Computed values

Si(111) with every top Si atom bearing a single Cl, etch step (*Si)3SiCl + HF(g) → (*Si)2SiClF + *SiH (HF breaking the Si-Si back bond), in-plane supercell area: 1.15 nm2 by r²SCAN+rVV10 → ZPE contribution to the adsorption energy of the unreacted adsorbed state 0.03 eV
fluorinated m-HfO2(-111), F areal density 18.3 × 10¹⁴ cm⁻², ligand transfer F* + AlH(CH3)2 → H* + AlF(CH3)2, which hands H to a top Hf atom (originally bonded to 5 F and 3 O), in-plane supercell area: 1.31 nm2 by r²SCAN+rVV10 (remark: the starting site has a lower form; the surface is metastable, as it has a lower form) → ZPE contribution to the adsorption energy of the unreacted adsorbed state 0.12 eV
trimethylsilylated α-cristobalite SiO2(101) with 2.4 OSiMe3 and 2.4 OH per nm², etch step (*O)Si(CH3)3 + COF2(g) → (*O)SiF(CH3)2 + CH3(COF)(g) (COF2 replacing CH3), in-plane supercell area: 1.63 nm2 by r²SCAN+rVV10 → ZPE contribution to the adsorption energy of the unreacted adsorbed state 0.02 eV, zero-point correction to ΔEr, non-interacting reactants to non-interacting products 0.02 eV